{"formula": "wurtzite ZnO", "case": "Pd_Zn defect, charge +1, spin 3/2, about C3v symmetry, nucleus: Zn with 4 O at 1.95 to 2.01 Å, 3.3 Å from the atom with the most spin, mean of 6 alike", "xc": "DD-PBE0 on HSE06 geometries", "CQ(⁶⁷Zn) [MHz]": 10.3, "Voronoi spin population of the atom [electrons]": 0.005}